Simulation summary

Q: What does r2SCAN give for Hf at the symmetric [1-210] tilt grain boundary with (10-11) boundary plane in hcp Ru (solute on the most highly compressed Ru site, 0.66 nm² of boundary per solute atom) (remark: this method missed its lab check)?
A: The segregation energy ΔE<sub>seg</sub> from a bulk Ru substitutional site (negative if bound) is 0.29 eV.